Calculated properties

1. thermal atomic layer deposition of Ru on Ru(10-11) from Ru(chd)(CO)₃ and O₂, with the metal precursor dosed first, doses: 10 Pa for 2 s then 100 Pa for 10 s, with 5 s purges, chd: 1,3-cyclohexadiene: a mean-field microkinetic model on RPBE//rev-vdW-DF2 (worse than guessing on published processes) (remark: this model missed its lab check; the precursor already loosens a ligand as it lands; the model has no sink for the precursor's carbon, so any that stays limits growth; saturation is unsure, as dense layers rebuild the surface; unlimited, CVD-like growth from an endless supply of gas, with solid C favoured) net growth per cycle of ruthenium at a deposition temperature of 400 °C 680 atoms/nm²
2. a 2-atom Ag cluster on Rh(111), lowest form found, unreacted with the surface: RPBE (remark: the same calculation in r2SCAN+rVV10 missed its lab check) energy gain per atom on clustering of isolated adatoms (positive if clustering is favourable) 0.05 eV, detachment energy of one atom to an isolated adatom 0.09 eV, formation energy per atom with respect to bulk metal 0.00 eV, Eb/n relative to isolated gas-phase atoms (positive = bound) 2.01 eV
3. CH₃NCHC(CH₂)OH(ads) on the mixed Ni–Si termination of NiSi(010) (unit cell edges b < a < c): rev-vdW-DF2 minimum bond length from adsorbed-species carbon to surface silicon 2.00 Å, minimum bond length from adsorbed-species nitrogen to surface silicon 1.82 Å, length of the longest C-C bond within the adsorbed species 1.48 Å, d(C–O) in the adsorbate 1.31 Å, length of the longest C-N bond within the adsorbed species 1.47 Å
4. protonolysis reaction PtF₆(g) + CH₃CH₂OH(g) → Pt(CH₃CH₂O)F₅(g) + HF(g): PW6B95-D3(BJ)//ωB97X-D3(BJ) (remark: the same calculation in ωB97M-V missed its lab check on activation energies; strong spin-orbit coupling is left out) TS enthalpy at 298 K vs. separated reactants (triplet path, step 1 of 2) -57.8 kJ/mol
5. diamond-cubic Ge, S–Bi defect pair (S_{Ge}–Bi_{Ge}), at the measured lattice, charge 0, spin 1/2, about Cs symmetry, nucleus: Ge with 4 Ge at 2.45 Å, 6.22 Å from the atom with the most spin: HSE (remark: this charge is never the stable one; sensitive to the k-mesh; the isotropic part lacks core polarization) isotropic ⁷³Ge hyperfine constant -8.49 MHz, uniaxial part (A∥ − A_iso)/2 of the Ge-73 hyperfine tensor -0.32 MHz
6. Si nitride Si-N scission by H₃PO₄ (Si(NH₂)₂(OH)-NHSiH₃ cluster, aqueous phase), 4 additional explicit H₂O, etchant at 1 mol L⁻¹, associative reaction path: PBE0-D3(BJ)/SMD//B3LYP-D4 (remark: this method missed its lab check) ΔG of adduct intermediate IM4 with respect to the separate reactants at 25 °C -44.6 kJ/mol, ΔG‡ of TS5 measured from the separated reactants (2 H transfers, 25 °C) -34.8 kJ/mol, relative free energy ΔG of the adduct IM5 at 25 °C (separated reactants taken as zero) -76.6 kJ/mol, G_rel of the 6th TS (Si–N bond scission, T = 25 °C, zero at separated reactants) -49.5 kJ/mol, Gibbs free energy of the product complex relative to the separated reactants at 25 °C -101.6 kJ/mol
7. silanol-terminated SiO₂ (α-cristobalite, (101) face) with 4.9 single ≡Si–OH sites per nm², O atom (in CH3AlClO3; bonded to O and C; accepting an H bond from O) of the adsorbed product of the step O-AlMeCl* + O3 → O-AlCl(CH2-OOOH)* (earlier: AlMe2Cl monomer binds at O-H and loses Me as CH4), adsorbed at an areal density of 0.61/nm²: r2SCAN on r2SCAN+rVV10 geometries (remark: the product may have lower forms) ground-state Bader charge of O -0.54 e, Bader charge of O with the core hole (hole charge included) -0.30 e, adsorbate Bader electron gain in the core-hole state (overstates charge transfer) 0.12
8. an antiparallel bilayer of GaSe-type GaTe in AbbA AccA stacking, sites lettered from the bottom, anions in capitals: LDA (remark: not checked against measurements) stacking energy relative to AbbA BaaB 78.73 meV per unit cell, interlayer separation measured between the facing planes of atoms 4.179 Å
9. amorphous oxide with a metal composition of In:Ga:Zn = 10:1:1, In atom (bonded to 5 O; 3.57 Å from the defect) at an O vacancy (charge +2; the missing O was bonded to 2 In and 1 Zn; nearest metals In at 2.4 Å, Zn at 2.5 Å, In at 2.6 Å, In at 3.3 Å and In at 3.6 Å): r²SCAN (remark: not checked against measurements; a learned potential made the glass; the structure isn't a minimum in HSE06; includes a lasting rearrangement of the glass; without the cell's charged background, about 0.2 eV higher per unit of positive charge; with the core hole its sign may differ) initial-state In 1s binding energy relative to the average for indium in the defect-free film 0.28 eV, initial-state In 1s core-level binding energy shift relative to the same atom in the defect-free structure 0.10 eV
10. hafnium nitride HfN [No. 225], isolated [110] nanowire with a diameter of 1.05 nm, made, 24-atom Hf₁₂N₁₂ repeat unit, competing non-spin-polarized state: PBEsol on rescaled r2SCAN geometries (remark: not checked against measurements; another spin state competes) specific ballistic conductance Gb/A along the wire axis at T = 300 K 0.654 ×10¹⁵ S/m²
11. bare Cu(110) substrate, ordered monolayer of the thiol C4H10S (R-SH → RS* + ½ H2, R = butyl), coverage 3.72 molecules nm⁻², 1 per surface cell: BEEF-vdW on rev-vdW-DF2 geometries (remark: not checked against measurements; without the metal adatoms that real thiolates bind; a thicker slab binds a little more weakly) grafting energy per molecule from the vapour onto the ungrafted surface (favourable when negative) -1.20 eV
12. initially bare bixbyite Y₂O₃(111) surface at an adsorbed HCl coverage of 9.3 nm⁻², periodic surface cell, 1.94 nm² in area: r2SCAN+rVV10 (remark: a rebuilt layer, which a real surface needn't reach) conduction band minimum of the slab's upper half relative to vacuum -2.68 eV
13. the reactant complex of the gas-phase ligand exchange TiH2Cl2 + AlH3 → TiH3Cl + AlH2Cl, singlet: ωB97X-D3(BJ) entropy minus the summed entropies of the isolated reactants, all at 1 bar and 298 K -143.8 J/(mol K), titanium–aluminum interatomic distance for the additional bond joining the reactants 2.73 Å, Mayer bond order (MBO) of the additional Ti–Al bond linking the reactants 0.46, hydrogen–aluminum interatomic distance for the additional bond joining the reactants 1.72 Å, Mayer bond order (MBO) of the additional H–Al bond linking the reactants 0.47, Hirshfeld charge of the first reactant fragment -0.04 e
14. vapor-phase conversion of YCl₃ to Y(CH₃CH(CH₃)O)Cl₂ by protonolysis with CH₃CH(CH₃)OH (byproduct HCl): collision-limit rate theory on PW6B95-D3(BJ)//ωB97X-D3(BJ) (remark: the same calculation in ωB97M-V missed its lab check on rates; no saddle was found, and the real rate may be far lower; the pair may be trapped as a complex) log10 of an upper limit on the rate constant (cm³ molecule⁻¹ s⁻¹) at 100 °C in the high-pressure limit -13.9, log10 of an upper limit on the rate constant (cm³ molecule⁻¹ s⁻¹) at 200 °C in the high-pressure limit -13.1, log10 of an upper limit on the rate constant (cm³ molecule⁻¹ s⁻¹) at 300 °C in the high-pressure limit -12.6, log10 of an upper limit on the rate constant (cm³ molecule⁻¹ s⁻¹) at 400 °C in the high-pressure limit -12.2
15. 4H-SiC, Mg–C defect pair (Mg_{Si}–C_{Si}), 4H polytype, charge +1, spin 3/2, on the hexagonal site of Si and the quasi-cubic site of Si, about Cs symmetry, nucleus: Si with 4 C at 1.87 to 1.88 Å, 1.87 Å from the atom with the most spin: DD-PBE0 on HSE06 geometries net spin within the atom's Voronoi cell 0.008 electrons
16. hydroxylated w-ZnO(0001) with a bridging OH coverage of 5.6 nm⁻², C atom (in C5H14NOSn; bonded to 3 H and C; one of 2 alike) of the adsorbed product of the step O-Sn(iPr)(NMe2)2* + H2O → O-Sn(iPr)(NMe2)(OH)* + HNMe2 (earlier: Sn(iPr)(NMe2)3 binds at O-H and loses NMe2 as HNMe2), adsorbed at an areal density of 0.92/nm²: PBEsol ΔSCF on r2SCAN+rVV10 geometries (remark: not checked against measurements; the slab has an unscreened polarization field; the product may have lower forms) core-level C 1s binding-energy shift (relative to C bonded to 3 H and C in gaseous Sn(iPr)(NMe2)3) -2.15 eV
17. nitrogen on the oxygen site near the Al₂O₃/Al₀.₂₅Ga₀.₇₅N(0001) interface, 1.0 Å into the amorphous Al2O3 from interface 1, the Ga face, (0001), of Al0.25Ga0.75N against Al2O3, at a site bonded to 2 Al + 1 Ga, Fermi level at the VBM of Al0.25Ga0.75N, against N2 molecules and O2 molecules: HISS (remark: one site in one model; a nearby site is lower; a lower state of another sort isn't counted; includes a wider rearrangement of the stack; not converged with the cell's size; not checked against measurements) ΔHf (q = +3) 0.55 eV
18. a-InGaO (In:Ga = 1:2), O atom (bonded to 1 In and 3 Ga at 1.94 to 2.23 Å), no defects, quench #3: HSE06 on r2SCAN geometries (remark: such values missed their lab check; a learned potential made the glass) ¹⁷O quadrupole coupling C_Q (eQV_zz/h) 1.44 MHz
19. zinc-blende GaAs [F-43m], interstitial Co, charge +1, spin 1, about Td symmetry, nucleus: Ga with 4 As at 2.45 to 2.46 Å, 8.39 Å from the atom with the most spin, mean of 24 alike: PBEsol on HSE06 geometries (remark: the isotropic part lacks core polarization) Fermi contact term for ⁶⁹Ga 1.58 MHz, b(⁶⁹Ga) (axial hf term, A∥ = a + 2b) 0.16 MHz
20. water-solvated [Pt(NO₃)₂(H₂O)₂] complex, square planar, singlet, ligand bound by 2 O; ligand, in any protonation state: nitrate: ωB97M-V/SMD//B3LYP-D4 with 12 explicit outer waters total outer-water charge (IAO) 0.20 e
21. bare Nb(110) substrate, ordered monolayer of the amine C12H27N (R-NH2 → RNH2*, R = dodecyl), coverage 4.34 molecules nm⁻², 1 per surface cell: r2SCAN+rVV10 on rev-vdW-DF2 geometries (remark: not checked against measurements) grafting energy per molecule from the vapour onto the ungrafted surface (favourable when negative) -1.90 eV, surface work function prior to functionalisation 4.67 eV
22. As dangling bond (backed by one As, one Ga and one In) with added O near the interface of Al₂O₃ on As-terminated In₀.₅Ga₀.₅As(001), top interface Al₂O₃/In₀.₅Ga₀.₅As(001) with As termination, no. 1, 0.9 Å on the In₀.₅Ga₀.₅As side: HISS (remark: one site in one model; a lower structure may be missing; the passivant also bonds to other atoms; the passivant doesn't stay bonded at the defect; the defect moves or rebonds away from this site; the same calculation in HSE06 missed its lab check) thermodynamic charge transition level ε(-1/-3) referenced to the In₀.₅Ga₀.₅As valence band maximum 0.56 eV
23. amorphous oxide with a metal composition of In:Ga:Zn = 3:2:1, O atom (bonded to 2 In and 1 Zn; 3.11 Å from the defect) at an O vacancy with two H 2.1 and 4.1 Å away (charge +2; as one H on metal and a hydroxyl; the missing O was bonded to 1 In and 2 Ga; the metals nearest to the vacant site are Ga at 2.4 Å, In at 2.5 Å, Ga at 2.6 Å, In at 3.2 Å and In at 3.3 Å): r²SCAN (remark: not checked against measurements; a learned potential made the glass; without the cell's charged background, about 0.2 eV higher per unit of positive charge; with the core hole its sign may differ) initial-state O 1s binding energy relative to the average for oxygen in the defect-free film -0.43 eV, initial-state O 1s core-level binding energy shift relative to the same atom in the defect-free structure 0.09 eV
24. gas-phase complex formed between TaBr₅ and HN(CH₃)₂ before protolysis releases HBr and leaves Ta(N(CH₃)₂)Br₄, S = 0: ωB97X-D3(BJ) entropy minus the summed entropies of the isolated reactants, all at 1 bar and 298 K -178.3 J/(mol K), Hirshfeld charge of the first reactant fragment -0.21 e
25. aqueous hydrolysis of the germanium model compound Ge(GeH₃)(OH)₂-GeH₃ at the Ge-Ge bond, adduct-free direct route in pure H₂O, 2 explicit waters in addition to the reactants: PBE0-D3(BJ)/SMD//B3LYP-D4 (remark: this method missed its lab check) Gibbs free energy of the reactant complex relative to the separated reactants at 25 °C 9.4 kJ/mol, Gibbs energy change ΔG at 25 °C on going from the separate reactants to the first transition state (in which Ge–O forms, Ge–Ge breaks and H is transferred) 141.3 kJ/mol, relative Gibbs energy ΔG of the intermediate (bond cleaved, incoming group bound to the central atom, 25 °C, separated reactants as zero) 126.9 kJ/mol, Gibbs free energy of the product complex relative to the separated reactants at 25 °C 13.1 kJ/mol
26. wurtzite GaN [P63mc], Sr on Ga's site, charge 0, spin 1/2, about Cs symmetry, nucleus: Ga with 4 N at 1.94 to 2.00 Å, 4.94 Å from the atom with the most spin: DD-PBE0 on HSE06 geometries ⁶⁹Ga quadrupole coupling constant 9.99 MHz, net spin within the atom's Voronoi cell 0.000 electrons
27. Al(N(CH3)2)3Cl adsorbed on Al/Ru-terminated RuAl(110): rev-vdW-DF2 shortest adsorbate-surface Al-Al bond length 3.02 Å, minimum bond length from adsorbed-species aluminum to surface ruthenium 3.13 Å, minimum bond length from adsorbed-species nitrogen to surface ruthenium 2.24 Å, minimum bond length from adsorbed-species nitrogen to surface aluminum 2.10 Å, length of the longest Al-N bond within the adsorbed species 1.94 Å, length of the longest C-N bond within the adsorbed species 1.49 Å
28. lanthanum and molybdenum co-doped ZrO₂, antipolar orthorhombic phase (Pbca), at 12.5% and 6.25% of cation sites, respectively, unstressed, disorder represented by a single Zr₂₆La₄Mo₂O₆₄ quasirandom cell: r²SCAN (remark: not checked against measurements) E − E_Pca2_1 9.5 meV per formula unit
29. tetragonal polymorph of Hf₀.₅Zr₀.₅O₂ (P42/nmc) with 6.25% of its cation sites taken by Y and 6.25% by P, unstressed, disorder represented by a single Hf₁₄Zr₁₄Y₂P₂O₆₄ quasirandom cell: r²SCAN (remark: not checked against measurements; the tetragonal cell is distorted, and is tetragonal only on average) mean optical dielectric constant 4.69
30. β-Si3N4(10-10) with 4.5 NH2 and 4.5 NH per nm², etch step (*N)2SiF2 + HF(g) → (*N)SiF3 + *NH (HF breaking the Si-N back bond; once the site has reacted with 1 HF), 1.32 nm² cell: rev-vdW-DF2//r2SCAN+rVV10 (remark: not checked against measurements) adsorption energy E_ads before reaction (negative = exothermic) -0.89 eV, product energy minus the sum of the isolated reactant energies -0.92 eV
31. a-InGaO (In:Ga = 1:5), Ga atom (bonded to 4 O at 1.85 to 1.88 Å), no defects, quench #3: r²SCAN (remark: such values missed their lab check; a learned potential made the glass) NQCC C_Q for Ga-71 -10.2 MHz, EFG tensor asymmetry 0.65
32. the reaction CH3C(CH2)CH3* → CH3C(CH)CH3* + H* on Mo/Si-terminated tetragonal MoSi2(110): harmonic transition-state theory on RPBE//rev-vdW-DF2 (remark: the reactant is unbound in this method, so this means little) log10 of the forward rate coefficient in s⁻¹ at 200 °C 7.9, log10 of the forward rate coefficient in s⁻¹ at 300 °C 8.9, log10 of the forward rate coefficient in s⁻¹ at 400 °C 9.6